compound & system & theory & remark & result \\
\hline
unsupported 8-cation-layer HfO$_{2}$ (110) slab cleaved from the monoclinic P21/c phase & surface loading of 5 H$_{2}$O for every 38 Å² of each face & r2SCAN+rVV10 & not checked against measurements & mean cation Bader charge in cation layer 1 (counted from the surface, mean of both faces) 2.67 e; mean cation Bader charge in cation layer 2 (counted from the surface, mean of both faces) 2.66 e; mean cation Bader charge in cation layer 3 (counted from the surface, mean of both faces) 2.66 e; mean cation Bader charge in cation layer 4 (counted from the surface, mean of both faces) 2.66 e \\
free-standing ZrO$_{2}$ slab (parent phase: polar orthorhombic Pca21, orientation: (100), cation layers: 4) & top and bottom surfaces each losing 2 O per 26 Å² cell and gaining 2 F per O lost, polar direction c & r2SCAN+rVV10 & not checked against measurements & mean cation Bader charge in cation layer 1 (counted from the surface, mean of both faces) 2.77 e; mean cation Bader charge in cation layer 2 (counted from the surface, mean of both faces) 2.68 e \\
unsupported 6-cation-layer Hf$_{0.5}$Zr$_{0.5}$O$_{2}$ (001) slab cleaved from the monoclinic P21/c phase & Hf and Zr ordered on alternating planes, unpassivated & r2SCAN+rVV10 & not checked against measurements & mean cation Bader charge in cation layer 1 (counted from the face with the higher vacuum level) 2.60 e; mean cation Bader charge in cation layer 2 (counted from the face with the higher vacuum level) 2.66 e; mean cation Bader charge in cation layer 3 (counted from the face with the higher vacuum level) 2.66 e; mean cation Bader charge in cation layer 4 (counted from the face with the higher vacuum level) 2.66 e; mean cation Bader charge in cation layer 5 (counted from the face with the higher vacuum level) 2.66 e; mean cation Bader charge in cation layer 6 (counted from the face with the higher vacuum level) 2.59 e \\